Computed values

Compound	Case	Theory	Remark	Scatter (1σ) of the core-level In 3d binding-energy shift (over 14 sites where that is In) [eV]
amorphous InGaO_x (In/Ga = 3/1)	nearest metal to an H on metal at an O vacancy holding one H (charge +1)	r²SCAN ΔSCF	not checked against measurements; a learned potential made the glass; some sites include a lasting rearrangement of the glass	0.18